Formula; System; Functional; Remark; Number of broken back bonds in the cell
initially clean, unterminated 4H-SiC(11-20) after adsorbing 7.5 nm⁻² of S; 1.07 nm² cell; r²SCAN+rVV10; -; 0
S-covered Ag(111) at a coverage of 13.9 S atoms/nm², starting from the clean surface; 0.86 nm² cell; r²SCAN+rVV10; a rebuilt layer, which a real surface needn't reach; 62
initially bare Co(0001), after adsorbing 14.3 H per nm²; 0.63 nm² cell; r²SCAN+rVV10; -; 0
a rearranged form of amorphous Si3N4 with F and NH, after replacing 3.4 N per nm² by 3 F each; 1.16 nm² cell; r²SCAN+rVV10; "a rebuilt layer, which a real surface needn't reach; one patch of a glass that a learned potential made"; 6
initially bare α-Al2O3(1-102) slab carrying 6.6 adsorbed HBr per nm²; 1.22 nm² cell; r²SCAN+rVV10; a rebuilt layer, which a real surface needn't reach; 4
fluorinated TiO2(anatase)(001), 4.7 terminal F per nm², with 1.6 O per nm² replaced by 2 F each; 1.28 nm² cell; r²SCAN+rVV10; a rebuilt layer, which a real surface needn't reach; 1
ZrN(100) surface carrying 19.1 adsorbed oxygen atoms per nm², with no adsorbates beforehand; 0.84 nm² cell; r²SCAN+rVV10; "a rebuilt layer, which a real surface needn't reach; the slab may be too thin"; 47
In0.5Ga0.5As(110) surface carrying 2.7 adsorbed chlorine atoms per nm², with no adsorbates beforehand; 1.46 nm² cell; r²SCAN+rVV10; "a rebuilt layer, which a real surface needn't reach; the alloy is an ordered stand-in"; 4
(10-10) surface of GaN, capped with one OH per top-layer Ga and one H per top-layer N, in which 1.0 OH per nm² have been replaced by Br; 0.99 nm² cell; r²SCAN+rVV10; -; 0
initially bare W(110), after adsorbing 3.5 Br per nm²; 0.85 nm² cell; r²SCAN+rVV10; -; 0
InP(110) surface carrying 16.3 adsorbed oxygen atoms per nm², with no adsorbates beforehand; 1.47 nm² cell; r²SCAN+rVV10; a rebuilt layer, which a real surface needn't reach; 22
diamond(111), with one H on each top C atom, after adsorbing 1.1 O per nm²; 0.88 nm² cell; r²SCAN+rVV10; -; 0
SrTiO3(001) (tetragonal, SrO-terminated), bare before adsorption of 9.9 HCl per nm²; 1.21 nm² cell; r²SCAN+rVV10; a rebuilt layer, which a real surface needn't reach; 33
initially bare cubic TaN(100), after adsorbing 7.8 H per nm²; 0.77 nm² cell; r²SCAN+rVV10; "a rebuilt layer, which a real surface needn't reach; r2SCAN+rVV10's magnetism here may be an artefact; the starting surface has a lower form"; 8
initially bare Ru(10-10), after adsorbing 6.5 F per nm²; 0.92 nm² cell; r²SCAN+rVV10; "its electronic state is in doubt; r2SCAN+rVV10's magnetism here may be an artefact"; 0
CoSi2(111) with Si–Co–Si trilayer termination and 12.8 Br atoms nm⁻² adsorbed on the initially clean surface; 1.10 nm² cell; r²SCAN+rVV10; a rebuilt layer, which a real surface needn't reach; 9